Compound  Case  Theory  Vacuum-aligned highest occupied eigenvalue of the initial slab [eV]  Energy of the slab's lowest unoccupied state relative to the vacuum level before reaction [eV]  Δμ_z per cell at the TS relative to the surface before reaction (z along the outward normal) [e Å]
α-cristobalite SiO2(101) with 4.9 single silanols per nm²  reaction O-WF5* + H2Se → O-WF4(SeH)* + HF (co-reactant's ligand exchange; following O-H* + WF6 → O-WF5* + HF; the grafted W is bonded to one O of the surface), 1.63 nm² cell  r2SCAN+rVV10  -8.51  -5.16  -0.41